Calculated properties

* Si, vacant Si lattice site, charge +2: hybrid DFT (HSE06) (remark: from a small supercell, whose images affect the defect strongly; a lower structure may have been missed; this charge state may not be the stable one) distance from the vacant site to Si (the 4 nearest Si) 2.46 Å